Crystal	Space group	Case	Theory	Remark	Result
lautite (AsCuS)	Pnma, No. 62	(0 0 1) facet, 5.4 Å film	PBE+D4	doubtful: it includes the strain energy of another functional's geometry	E_surf 1.13 J/m2
1T-hafnium disulphide	P-3m1, No. 164	free-standing 2D crystal, 3 layers	rev-vdW-DF2	-	VBM depth below vacuum 6.53 eV